First-principles data

* N-precovered Ru(0001) (3.9 N per nm²) with adsorbed CCHCHCHC, 1.02 nm² of surface per periodic cell: rev-vdW-DF2 (remark: this method missed its lab check on clean surfaces; the layer rearranges into a higher form than its reference, and a lower one may exist; the search may have missed a lower arrangement of the layer) formation energy (against CH4(g) and H2(g)) 4.78 eV, change in adsorption energy from the clean surface (positive if weaker) 0.99 eV